First-principles data

Q: What does r2SCAN molecular dynamics give for the recoil ejection of Al from the surface of initially clean Al(111) with 4.8 O atoms added per nm² (kick along the outward normal to the Al atom, which has 8 Al-Al and 2 Al-O bonds to the surface and lies 0.70 Å below the highest atom, 0.83 nm² cell at 0 K, one trajectory after a recoil of 6.754 eV)?
A: The net upward shift of the aluminum atom 66.42 fs into the trajectory is 3.55 angstrom, the net upward shift of the aluminum atom 83.76 fs into the trajectory is 4.06 angstrom, the net upward shift of the aluminum atom 104.76 fs into the trajectory is 4.54 angstrom and the net upward shift of the aluminum atom 128.76 fs into the trajectory is 5.01 angstrom.